Simulation summary

Compound  Symmetry  Theory  Result
NbPt4  I4/m  DFT (PBEsol)  elastic stiffness constant C33 387.7 GPa; elastic stiffness constant C44 136.7 GPa; ν_VRH 0.332; longitudinal acoustic velocity (polycrystalline average) 4.714 km/s; transverse elastic wave velocity in the polycrystal 2.362 km/s; Debye temperature from elastic constants 317.4 K
P3Y2Zr  I4/mmm  r2SCAN meta-GGA  elastic stiffness constant C33 253.7 GPa; elastic stiffness constant C44 56.90 GPa; ν_VRH 0.217; longitudinal acoustic velocity (polycrystalline average) 6.553 km/s; transverse elastic wave velocity in the polycrystal 3.939 km/s; Debye temperature from elastic constants 468.6 K
Ge7Pd5  I4mm  DFT (PBEsol)  elastic stiffness constant C33 168.2 GPa; elastic stiffness constant C44 25.38 GPa; ν_VRH 0.374; longitudinal acoustic velocity (polycrystalline average) 4.511 km/s; transverse elastic wave velocity in the polycrystal 2.025 km/s; Debye temperature from elastic constants 264.1 K
LiYAl4  P-3m1  DFT (PBEsol)  elastic stiffness constant C33 116.1 GPa; elastic stiffness constant C44 30.50 GPa; ν_VRH 0.247; longitudinal acoustic velocity (polycrystalline average) 6.314 km/s; transverse elastic wave velocity in the polycrystal 3.658 km/s; Debye temperature from elastic constants 453.1 K
HfTi2Zn  P4/mmm  DFT (PBEsol)  elastic stiffness constant C33 171.7 GPa; elastic stiffness constant C44 60.46 GPa; unscreened plasma energy averaged over polarisation directions 2.998 eV; Drude plasma frequency for light polarized in the basal plane 2.984 eV; bare c-axis plasma frequency ωp,c 3.027 eV; ρ × λ (directional average) 17.21 10⁻¹⁶ Ω m²
La3SbBi2  P-3m1  HSE06 hybrid DFT  elastic stiffness constant C33 80.01 GPa; elastic stiffness constant C44 44.54 GPa; ν_VRH 0.254; longitudinal acoustic velocity (polycrystalline average) 3.578 km/s; transverse elastic wave velocity in the polycrystal 2.056 km/s; Debye temperature from elastic constants 206.0 K
GdKPo2  P63/mmc  r2SCAN meta-GGA  elastic stiffness constant C33 42.90 GPa; elastic stiffness constant C44 15.33 GPa; largest local spin magnetic moment μ_spin 7.048 μ_B; ν_VRH 0.252; longitudinal acoustic velocity (polycrystalline average) 2.666 km/s; transverse elastic wave velocity in the polycrystal 1.536 km/s
TiTaZn4  P4/mmm  HSE06 hybrid DFT  elastic stiffness constant C33 151.6 GPa; elastic stiffness constant C44 101.5 GPa; ν_VRH 0.263; longitudinal acoustic velocity (polycrystalline average) 4.784 km/s; transverse elastic wave velocity in the polycrystal 2.714 km/s; Debye temperature from elastic constants 362.0 K
Cu2Ti3W  P4/mmm  DFT (PBEsol)  elastic stiffness constant C33 175.1 GPa; elastic stiffness constant C44 71.74 GPa; unscreened plasma energy averaged over polarisation directions 4.184 eV; Drude plasma frequency for light polarized in the basal plane 4.441 eV; bare c-axis plasma frequency ωp,c 3.615 eV; ρ × λ (directional average) 8.756 10⁻¹⁶ Ω m²
YScIn6  P4/mmm  DFT (PBEsol)  elastic stiffness constant C33 112.8 GPa; elastic stiffness constant C44 37.06 GPa; ν_VRH 0.251; longitudinal acoustic velocity (polycrystalline average) 3.987 km/s; transverse elastic wave velocity in the polycrystal 2.299 km/s; Debye temperature from elastic constants 266.2 K
Al3CuIrNi  P4mm  DFT (PBEsol)  elastic stiffness constant C33 246.8 GPa; elastic stiffness constant C44 122.7 GPa; unscreened plasma energy averaged over polarisation directions 4.487 eV; Drude plasma frequency for light polarized in the basal plane 5.033 eV; bare c-axis plasma frequency ωp,c 3.119 eV; ρ × λ (directional average) 17.89 10⁻¹⁶ Ω m²
GeMg2N4Si  I-4  DFT (PBEsol)  elastic stiffness constant C33 183.6 GPa; elastic stiffness constant C44 149.8 GPa; ν_VRH 0.279; longitudinal acoustic velocity (polycrystalline average) 8.604 km/s; transverse elastic wave velocity in the polycrystal 4.767 km/s; Debye temperature from elastic constants 707.1 K
Lu2O5Sr3Te  P4/mmm  DFT (PBEsol)  elastic stiffness constant C33 104.3 GPa; elastic stiffness constant C44 28.08 GPa; median photon energy hν for optical transitions 6.044 eV; ν_VRH 0.311; longitudinal acoustic velocity (polycrystalline average) 4.418 km/s; transverse elastic wave velocity in the polycrystal 2.313 km/s
AgMgSr  P4/nmm  DFT (PBEsol)  elastic stiffness constant C33 43.04 GPa; elastic stiffness constant C44 16.25 GPa; unscreened plasma energy averaged over polarisation directions 4.857 eV; Drude plasma frequency for light polarized in the basal plane 5.406 eV; bare c-axis plasma frequency ωp,c 3.510 eV; ρ × λ (directional average) 13.98 10⁻¹⁶ Ω m²
Al8YZr3  P3m1  DFT (PBEsol)  elastic stiffness constant C33 201.2 GPa; elastic stiffness constant C44 84.24 GPa; ν_VRH 0.186; longitudinal acoustic velocity (polycrystalline average) 7.084 km/s; transverse elastic wave velocity in the polycrystal 4.398 km/s; Debye temperature from elastic constants 551.6 K
AlHfNi6  P-6m2  DFT (PBEsol)  elastic stiffness constant C33 347.4 GPa; elastic stiffness constant C44 60.36 GPa; ν_VRH 0.340; longitudinal acoustic velocity (polycrystalline average) 5.472 km/s; transverse elastic wave velocity in the polycrystal 2.692 km/s; Debye temperature from elastic constants 395.8 K